Computed values

RPBE//rev-vdW-DF2 gives Ir(acac)(CO)2/Ir(211) (acac: acetylacetonate) (remark: the same calculation in rev-vdW-DF2 missed its lab check on binding energies) an adsorption free energy in the harmonic approximation at 200 °C and 10 Pa of -0.60 eV, an adsorption free energy in the harmonic approximation at 300 °C and 10 Pa of -0.31 eV and an adsorption free energy in the harmonic approximation at 400 °C and 10 Pa of -0.02 eV.
optB88-vdW//rev-vdW-DF2 gives CH3CH2CHCH2 adsorbed on the Rh(111) surface (remark: the same calculation in rev-vdW-DF2 missed its lab check on binding energies) an adsorption free energy in the harmonic approximation at 200 °C and 10 Pa of -0.03 eV, an adsorption free energy in the harmonic approximation at 300 °C and 10 Pa of 0.24 eV and an adsorption free energy in the harmonic approximation at 400 °C and 10 Pa of 0.50 eV.
optB88-vdW//rev-vdW-DF2 predicts that HCl adsorbed on Mo(321) (remark: the same calculation in rev-vdW-DF2 missed its lab check on binding energies; some starts fell apart, so it may be short-lived) has an adsorption free energy in the harmonic approximation at 200 °C and 10 Pa of 0.60 eV, an adsorption free energy in the harmonic approximation at 300 °C and 10 Pa of 0.80 eV and an adsorption free energy in the harmonic approximation at 400 °C and 10 Pa of 1.01 eV.
RPBE//rev-vdW-DF2 gives MoI4 adsorbed on tetragonal MoSi2(110) with mixed Mo/Si termination (remark: the same calculation in rev-vdW-DF2 missed its lab check on binding energies) an adsorption free energy in the harmonic approximation at 200 °C and 10 Pa of -2.28 eV, an adsorption free energy in the harmonic approximation at 300 °C and 10 Pa of -1.98 eV and an adsorption free energy in the harmonic approximation at 400 °C and 10 Pa of -1.67 eV.
optB88-vdW//rev-vdW-DF2 predicts that PhEt adsorbed on Ru(0001) (PhEt: ethylbenzene) (remark: the same calculation in rev-vdW-DF2 missed its lab check on binding energies) has an adsorption free energy in the harmonic approximation at 200 °C and 10 Pa of -1.06 eV, an adsorption free energy in the harmonic approximation at 300 °C and 10 Pa of -0.77 eV and an adsorption free energy in the harmonic approximation at 400 °C and 10 Pa of -0.49 eV.
r²SCAN+rVV10//rev-vdW-DF2 predicts that Al(C2H5)2Cp adsorbed on Al-terminated Al3Ti(110) (remark: the same calculation in rev-vdW-DF2 missed its lab check on binding energies) has an adsorption free energy in the harmonic approximation at 200 °C and 10 Pa of 0.32 eV, an adsorption free energy in the harmonic approximation at 300 °C and 10 Pa of 0.61 eV and an adsorption free energy in the harmonic approximation at 400 °C and 10 Pa of 0.90 eV.
optB88-vdW//rev-vdW-DF2 predicts that Al/Ir-terminated IrAl(110) with adsorbed cyclo-C(CCH2)CHCHCHCH (remark: the same calculation in rev-vdW-DF2 missed its lab check on binding energies) has an adsorption free energy in the harmonic approximation at 200 °C and 10 Pa of -1.18 eV, an adsorption free energy in the harmonic approximation at 300 °C and 10 Pa of -0.86 eV and an adsorption free energy in the harmonic approximation at 400 °C and 10 Pa of -0.54 eV.
r²SCAN+rVV10//rev-vdW-DF2 gives CH2CHCHCCH2 on the Ni/Si-terminated NiSi(010) surface (b < a < c setting) (remark: the same calculation in rev-vdW-DF2 missed its lab check on binding energies) an adsorption free energy in the harmonic approximation at 200 °C and 10 Pa of -2.36 eV, an adsorption free energy in the harmonic approximation at 300 °C and 10 Pa of -2.04 eV and an adsorption free energy in the harmonic approximation at 400 °C and 10 Pa of -1.72 eV.